Computed values

## CaIr5 (P6/mmm, No. 191)
DFT (LDA) results
density of states N(E) averaged over approximately E_F ± 0.2 eV: 1.433 states/eV per atom

## CoFe4Ni3 (C2)
DFT-r2SCAN results
volumetric mass density: 8.412 g/cm^3
average nearest-neighbor distance: 2.432 Å
unit-cell parameter a: 4.936 Å
unit cell dimension b: 9.905 Å
unit-cell edge length c: 4.414 Å
interaxial angle β in the conventional cell: 123.0 deg

## HfTaSe4 (C2/m, No. 12)
r2SCAN+rVV10 results
heat of formation: -1.20 eV per atom

## C6H6N2O2 (Pna21), at 4 GPa
r2SCAN+D3(BJ) results
remark: doubtful
directionally averaged hole effective mass (harmonic mean): 4.640 m_0

## H2Ca2O3 (P-3m1, No. 164), uniaxial [11-20] strain of -0.8%
rev-vdW-DF2 results
calculated band gap: 3.84 eV

## K2SeCl4I2 (I4/mmm, No. 139)
DFT-r2SCAN results
volumetric mass density: 3.178 g/cm^3
average nearest-neighbor distance: 2.786 Å
unit-cell parameter a: 7.388 Å
unit-cell edge length c: 10.58 Å
mean distance between the selenium site and the 4 closest atoms: 2.417 Å

## Eu2AuZn2Sb3 (P63/mmc), at 0.5 GPa
BEEF-vdW results
density of states N(E) averaged over approximately E_F ± 0.4 eV: 1.395 states/eV per atom
spin polarization near E_F: 91.65 %
largest local magnetic moment (spin contribution): 6.621 Bohr magnetons

## C2F6Br5SeTa (Cmc21, No. 36)
PET-MAD-S 1.6+D3(BJ) (machine-learned potential) results
heat of formation: -1.41 eV per atom

## C3H12InN (R3m, No. 160), pressure: 3 GPa
DD-RSH-CAM results
calculated band gap: 7.81 eV

## NiRu7 (Fm-3m)
SevenNet-0 (machine-learned potential) results
lowest zone-center optical phonon frequency (negative if imaginary): -101.9 cm⁻¹

## PbSnTe2 (P4/mmm, No. 123), (001)-plane biaxial strain: -0.75%
DFT-PBEsol results
V/N: 31.8 Å3/atom

## NaSrRhF6 (P312, No. 149), (0001)-plane biaxial strain: +2.4%
DFT-HSE06 results
calculated E_g (direct): 4.648 eV
total energy per atom referenced to zero strain: 3.293 meV per atom
average in-plane stress (tensile positive): 1.604 GPa

## Cu2ZnZrS4 (Pmn21, No. 31)
BLYP results
conduction-band effective mass: 1.15 m_0

## Ga4Al2PSb5 (R3)
DFT-HSE06 results
calculated band gap: 0.68 eV

## LaH2Br (R-3m, No. 166), +1.5% shear, axes [11-20] and [0001]
PET-OMat-S+D3(BJ) (machine-learned potential) results
total energy per atom referenced to zero strain: 0.144 meV per atom
shearing stress: 0.163 GPa

## Sc3Cd2In (P4/mmm, No. 123), (100)-plane biaxial strain: -1.2%
PET-OMat-S (machine-learned potential) results
total energy per atom referenced to zero strain: 1.059 meV per atom
average in-plane stress (tensile positive): -0.623 GPa